Crystal	Space group	Case	Theory	Result
Zr2W2C3	R-3m	Fe substituting for W, 1 in 8	hybrid DFT (HSE06)	average DOS within approximately ±0.4 eV of the Fermi level 0.212 states/eV per atom; spin polarization P close to the Fermi level -3.50 %; net spin magnetization integrated over the cell 2.988 Bohr magnetons; largest local spin magnetic moment μ_spin 3.179 Bohr magnetons
orthorhombic Ti2VAu	Ama2	-	HSE12s	average DOS within approximately ±0.4 eV of the Fermi level 0.591 states/eV per atom